Computed values

We ran r2SCAN on Y2FeCo3 [P63/mmc] and found that its bulk resistivity times mean free path along the axis where the product is largest is 17.7 ×10⁻¹⁶ Ω m² and its transport spin polarization is 33 %.
We ran r2SCAN on CaGd2Cu2Al7 [R-3m] and found that its bulk resistivity times mean free path along the axis where the product is largest is 47.2 ×10⁻¹⁶ Ω m².
We ran r2SCAN on Hf5CoSn3 [P63/mcm] and found that its bulk resistivity times mean free path along the axis where the product is largest is 40.3 ×10⁻¹⁶ Ω m² and its transport spin polarization is 3 %.
When Ti4Au2Zn5 [P2/m] is calculated with r2SCAN, the bulk resistivity times mean free path along the axis where the product is largest is 36.2 ×10⁻¹⁶ Ω m² and the transport spin polarization is 3 %.
When RhCu3Al6 [P3m1] is calculated with r2SCAN, the bulk resistivity times mean free path along the axis where the product is largest is 54.0 ×10⁻¹⁶ Ω m².
We ran r2SCAN on La3Sc2Mg3 [Immm] and found that its bulk resistivity times mean free path along the axis where the product is largest is 124 ×10⁻¹⁶ Ω m².
We ran r2SCAN on Sc4CoRu2Sn [R-3m] and found that its bulk resistivity times mean free path along the axis where the product is largest is 164 ×10⁻¹⁶ Ω m².
We ran r2SCAN on MnRu3Ir12 [P4/mmm] and found that its bulk resistivity times mean free path along the axis where the product is largest is 11.6 ×10⁻¹⁶ Ω m² and its transport spin polarization is 7 %.
When ScZr4As5 [Immm] is calculated with r2SCAN, the bulk resistivity times mean free path along the axis where the product is largest is 18.6 ×10⁻¹⁶ Ω m².
We ran r2SCAN+rVV10 on La3RhBi [Cmcm] and found that its bulk resistivity times mean free path along the axis where the product is largest is 30.3 ×10⁻¹⁶ Ω m² and its transport spin polarization is -6 %.
We ran r2SCAN on Ca2CuSi [Amm2] and found that its bulk resistivity times mean free path along the axis where the product is largest is 36.6 ×10⁻¹⁶ Ω m².
When Y8Mg2In [C2/m] is calculated with r2SCAN, the bulk resistivity times mean free path along the axis where the product is largest is 50.6 ×10⁻¹⁶ Ω m² and the transport spin polarization is 4 %.
We ran r2SCAN on La2MgPt4Si3 [P-4m2] and found that its bulk resistivity times mean free path along the axis where the product is largest is 51.3 ×10⁻¹⁶ Ω m².
When SrCaPd2Zn2 [P-3m1] is calculated with r2SCAN, the bulk resistivity times mean free path along the axis where the product is largest is 28.5 ×10⁻¹⁶ Ω m².
We ran r2SCAN on SrYAu [P4/nmm] and found that its bulk resistivity times mean free path along the axis where the product is largest is 43.2 ×10⁻¹⁶ Ω m² and its transport spin polarization is -11 %.
When Pt3Bi2Sb2 [P21/c] is calculated with r2SCAN, the bulk resistivity times mean free path along the axis where the product is largest is 26.9 ×10⁻¹⁶ Ω m².